[harmonic transition-state theory on r2SCAN+rVV10//rev-vdW-DF2] the reaction AlH3(N(CH3)3)* → AlH2(N(CH3)3)* + H* on Ru(0001) precovered with 13.8 Al per nm², 1.02 nm² cell (remark: the same calculation in rev-vdW-DF2 missed its lab check on clean surfaces' barriers; an adsorbed state may be short-lived; the surface itself rearranges; no saddle, as the path falls straight to the products; may be too fast, as any rise to the separated fragments isn't counted; further bonds break past the saddle): log₁₀ of the forward rate constant k_f (s⁻¹) at 200 °C = 13.0, log₁₀ of the forward rate constant k_f (s⁻¹) at 300 °C = 13.1, log₁₀ of the forward rate constant k_f (s⁻¹) at 400 °C = 13.1